Computed values

- Ba₂Ag(PO₄)₂ in C2/m, at T = 300 K: r2SCAN meta-GGA 50% quantile of the κ_L-weighted phonon frequency distribution for a 100 nm grain size 54 1/cm, 90% quantile of the κ_L-weighted phonon frequency distribution for a 100 nm grain size 163 1/cm
- SrZrGe₂O₇ in C2, at T = 600 K: r2SCAN meta-GGA 50% quantile of the κ_L-weighted phonon frequency distribution for a 100 nm grain size 97 1/cm, 90% quantile of the κ_L-weighted phonon frequency distribution for a 100 nm grain size 350 1/cm
- BaPdV2O8 in P-3, at 600 K: r2SCAN meta-GGA 50% quantile of the κ_L-weighted phonon frequency distribution for a 100 nm grain size 83 1/cm, 90% quantile of the κ_L-weighted phonon frequency distribution for a 100 nm grain size 747 1/cm
- half-Heusler TaCoSn in F-43m, at 300 K: r2SCAN meta-GGA 50% quantile of the κ_L-weighted phonon frequency distribution for a 100 nm grain size 103 1/cm, 90% quantile of the κ_L-weighted phonon frequency distribution for a 100 nm grain size 170 1/cm
- post-perovskite calcium stannate, at T = 600 K: r2SCAN meta-GGA 50% quantile of the κ_L-weighted phonon frequency distribution for a 100 nm grain size 123 1/cm, 90% quantile of the κ_L-weighted phonon frequency distribution for a 100 nm grain size 335 1/cm
- olivine iron germanium sulfide, at T = 300 K: r2SCAN meta-GGA 50% quantile of the κ_L-weighted phonon frequency distribution for a 100 nm grain size 57 1/cm, 90% quantile of the κ_L-weighted phonon frequency distribution for a 100 nm grain size 133 1/cm
- molybdenum digermanide in Pnma, at T = 600 K: r2SCAN meta-GGA 50% quantile of the κ_L-weighted phonon frequency distribution for a 100 nm grain size 120 1/cm, 90% quantile of the κ_L-weighted phonon frequency distribution for a 100 nm grain size 211 1/cm
- Cs₂NaMnF₆ in C2/m, at T = 300 K: r2SCAN+U 50% quantile of the κ_L-weighted phonon frequency distribution for a 100 nm grain size 39 1/cm, 90% quantile of the κ_L-weighted phonon frequency distribution for a 100 nm grain size 122 1/cm